| Formula | Space group | Case | observed | Functional | Remark | Result |
|---|---|---|---|---|---|---|
| LuTe<sub>3</sub> | - | two-dimensional structure | - | LDA+SOC | doubtful | density of states within about 0.2 eV of the Fermi level 0.289 states/eV per atom |
| InBi | P4/nmm | - | - | PBEsol | - | density of states within about 0.2 eV of the Fermi level 0.281 states/eV per atom; mean Fermi velocity 6.708 10⁵ m/s |
| Y<sub>2</sub>AgO<sub>4</sub> | I4/mmm | P = 16 GPa | - | PBEsol | doubtful | density of states within about 0.2 eV of the Fermi level 0.070 states/eV per atom |
| W<sub>2</sub>Si<sub>3</sub>Ge | Amm2 | - | - | LDA | - | density of states within about 0.2 eV of the Fermi level 0.116 states/eV per atom |
| body-centered cubic Pb | - | - | - | LDA | - | density of states within about 0.2 eV of the Fermi level 0.567 states/eV per atom; mean Fermi velocity 13.66 10⁵ m/s |
| TiW | Pm-3m | - | - | PW91 | - | density of states within about 0.2 eV of the Fermi level 1.688 states/eV per atom; mean Fermi velocity 4.425 10⁵ m/s |
| B2 YRh | Pm-3m | - | - | r2SCAN | doubtful | density of states within about 0.2 eV of the Fermi level 0.494 states/eV per atom; mean Fermi velocity 5.260 10⁵ m/s |
| MnTe | Fm-3m | - | MnTe (NiAs type, P63/mmc): ordered moment 5 μB (for Mn) | PBE | - | density of states within about 0.2 eV of the Fermi level 0.675 states/eV per atom; mean Fermi velocity 5.033 10⁵ m/s; spin polarisation near the Fermi level -24.85 %; largest spin moment on one atom 4.084 μB |